{"compound": "CuHg2Te3", "space_group": "Imm2", "method": "DFT (r2SCAN)", "shear modulus [GPa]": 13, "Young's modulus [GPa]": 35}
{"compound": "RuTcZr2", "space_group": "Fm-3m", "method": "DFT (r2SCAN)", "shear modulus [GPa]": 87, "Young's modulus [GPa]": 226}
{"compound": "Li7Nb12O24", "space_group": "P-1", "method": "DFT (r2SCAN)", "shear modulus [GPa]": 72, "Young's modulus [GPa]": 180}
{"compound": "Al7VSi8O28", "space_group": "P1", "method": "DFT (r2SCAN)", "shear modulus [GPa]": 84, "Young's modulus [GPa]": 210}
{"compound": "AlLiPtTi", "space_group": "F-43m", "method": "r2SCAN+rVV10", "shear modulus [GPa]": 93, "Young's modulus [GPa]": 231}
{"compound": "high-temperature La2O6W", "method": "DFT (r2SCAN)", "shear modulus [GPa]": 49, "Young's modulus [GPa]": 131}
{"compound": "Ga2Sb2Y5", "space_group": "Cmce", "method": "DFT (r2SCAN)", "shear modulus [GPa]": 37, "Young's modulus [GPa]": 93}
{"compound": "Al2Pd8Sb", "space_group": "C2/m", "method": "DFT (r2SCAN)", "shear modulus [GPa]": 38, "Young's modulus [GPa]": 104}
{"compound": "CdIn6Sn4Sr3", "space_group": "Immm", "method": "r2SCAN+rVV10", "shear modulus [GPa]": 6.6, "Young's modulus [GPa]": 18.9}
{"compound": "IrMoTi2", "space_group": "Fm-3m", "method": "DFT (r2SCAN)", "shear modulus [GPa]": 92, "Young's modulus [GPa]": 242}
{"compound": "AlHfPt", "space_group": "P-62m", "method": "DFT (r2SCAN)", "shear modulus [GPa]": 50, "Young's modulus [GPa]": 137}
{"compound": "Ba3ZnB5O10(PO4)", "space_group": "Pmn21", "method": "DFT (r2SCAN)", "shear modulus [GPa]": 43, "Young's modulus [GPa]": 109}
{"compound": "zirconium monotelluride", "space_group": "P-6m2", "method": "DFT (r2SCAN)", "shear modulus [GPa]": 59, "Young's modulus [GPa]": 147}
{"compound": "Ge4ScZr", "space_group": "Amm2", "method": "DFT (r2SCAN)", "shear modulus [GPa]": 73, "Young's modulus [GPa]": 176}
{"compound": "BaGa2Mg2N4", "space_group": "P4/m", "method": "r2SCAN+rVV10", "shear modulus [GPa]": 79, "Young's modulus [GPa]": 198}
{"compound": "O29V12", "space_group": "C2/m", "method": "DFT (r2SCAN)", "shear modulus [GPa]": 43, "Young's modulus [GPa]": 110}
{"compound": "Ba24RhMo7O48", "space_group": "P-1", "method": "DFT (r2SCAN)", "shear modulus [GPa]": 39, "Young's modulus [GPa]": 102}
{"compound": "barium metaplumbate", "space_group": "Pnma", "method": "r2SCAN+rVV10", "shear modulus [GPa]": 32, "Young's modulus [GPa]": 84}
{"compound": "GaO6Y3", "space_group": "R-3", "method": "r2SCAN+rVV10", "shear modulus [GPa]": 64, "Young's modulus [GPa]": 169}
{"compound": "Sb2Sc5Si2", "space_group": "Cmce", "method": "r2SCAN+rVV10", "shear modulus [GPa]": 48, "Young's modulus [GPa]": 121}
{"compound": "Ga15Sn8TaO32", "space_group": "P1", "method": "DFT (r2SCAN)", "shear modulus [GPa]": 27, "Young's modulus [GPa]": 69}
{"compound": "RbInTe2", "space_group": "I4/mcm", "method": "r2SCAN+rVV10", "shear modulus [GPa]": 13, "Young's modulus [GPa]": 33}
{"compound": "SeZr2", "space_group": "P63/mmc", "method": "r2SCAN+rVV10", "shear modulus [GPa]": 58, "Young's modulus [GPa]": 150}
{"compound": "rutile manganese dioxide", "method": "r2SCAN+U", "shear modulus [GPa]": 118, "Young's modulus [GPa]": 306}
{"compound": "AlBiTe", "space_group": "Pnma", "method": "r2SCAN+rVV10", "shear modulus [GPa]": 18, "Young's modulus [GPa]": 44}
{"compound": "La2S5Sn", "space_group": "Pbam", "method": "r2SCAN+rVV10", "shear modulus [GPa]": 40, "Young's modulus [GPa]": 104}
{"compound": "B2GeNi5O10", "space_group": "Pnma", "method": "r2SCAN+U", "shear modulus [GPa]": 88, "Young's modulus [GPa]": 230}
{"compound": "PdTi5", "space_group": "P4/mmm", "method": "r2SCAN+rVV10", "shear modulus [GPa]": 32, "Young's modulus [GPa]": 88}
{"compound": "ZrMnAs", "space_group": "Pnma", "method": "r2SCAN+rVV10", "shear modulus [GPa]": 75, "Young's modulus [GPa]": 186}
{"compound": "Cd2O8Sn3", "space_group": "C2/m", "method": "DFT (r2SCAN)", "shear modulus [GPa]": 36, "Young's modulus [GPa]": 98}
{"compound": "C3Hf4N", "space_group": "I4/mmm", "method": "DFT (r2SCAN)", "shear modulus [GPa]": 208, "Young's modulus [GPa]": 491}
{"compound": "Ga3Ti2Zr3", "space_group": "P63/mcm", "method": "DFT (r2SCAN)", "shear modulus [GPa]": 76, "Young's modulus [GPa]": 189}